When a surface Hf atom (bonded to 5 F and O; 1.8 Å below the surface's top heavy atom) of F-terminated amorphous HfO2 (6.7 F nm⁻²) is calculated with r2SCAN on r2SCAN+rVV10 geometries (remark: one small patch, and a learned potential made the glass; the surface is metastable, as it has a lower form), the Bader atomic charge q(Hf) in the electronic ground state is 2.73 e and the Bader charge of Hf with the core hole (hole charge included) is 2.93 e.